DFT results

AM05 run on HfZrO₄ (space group Pc, #7), V_O× center (site 2 of 4), 24-atom supercell finished: theoretical largest E_g near the Fermi energy = 2.280 eV, theoretical highest occupied to lowest unoccupied eigenvalue gap = 1.170 eV